First-principles data

alpha-quartz SiO2, complex of an interstitial fluorine atom and carbon incorporated on the oxygen sublattice, charge 0, spin 1/2, about C1 symmetry, nucleus: O with 2 Si at 1.61 Å, 2.77 Å from the atom with the most spin; DFT-HSE06; atomic p spin population ρp (PAW sphere) 0.011 electrons
monoclinic HfO2 (P21/c), complex of fluorine incorporated on the oxygen sublattice and fluorine incorporated on the oxygen sublattice, charge -1, spin 1/2, on the O site with 3 Hf at a mean 2.08 Å and the O site with 3 Hf at a mean 2.08 Å, about C1 symmetry, nucleus: O with 3 Hf at 2.02 to 2.09 Å, 3.64 Å from the atom with the most spin; DFT-HSE06; atomic p spin population ρp (PAW sphere) 0.019 electrons
β-Si3N4 (P63/m), Mn on Si's site, charge +1, spin 1, about Cs symmetry, nucleus: N with 1 Mn at 1.77 Å and 2 Si at 1.77 Å, 1.77 Å from the atom with the most spin; DFT-HSE06; atomic p spin population ρp (PAW sphere) -0.016 electrons
Si2N2O (Cmc21), germanium incorporated on the silicon sublattice, charge -1, spin 1/2, about C1 symmetry, nucleus: O with 1 Si at 1.61 Å and 1 Ge at 1.89 Å, 1.89 Å from the atom with the most spin; DFT-HSE06 (remark: this charge is never the stable one); atomic p spin population ρp (PAW sphere) 0.138 electrons
alpha-Al2O3 (R-3c), C on O's site, charge +1, spin 1/2, about C1 symmetry, nucleus: O with 4 Al at 1.83 to 1.99 Å, 2.51 Å from the atom with the most spin; DFT-HSE06 (remark: this charge is never the stable one); atomic p spin population ρp (PAW sphere) 0.047 electrons
wurtzite AlN (P63mc), O on N's site next to a vacancy of Al, charge +1, spin 3/2, about Cs symmetry, nucleus: N with 3 Al at 1.88 to 1.90 Å, with the most spin, mean of 3 alike; DFT-HSE06 (remark: a state with opposed spins is lower; the ground state is unsure); atomic p spin population ρp (PAW sphere) 0.525 electrons
InGaZnO4 (P2/m), zinc-on-indium antisite defect, Ga and Zn ordered in rows, charge 0, spin 1/2, on the In site with 6 O at a mean 2.19 Å, about C2h symmetry, nucleus: O with 2 Zn at 2.00 to 2.04 Å and 2 In at 2.18 Å, with the most spin, mean of 4 alike; DFT-HSE06; atomic p spin population ρp (PAW sphere) 0.170 electrons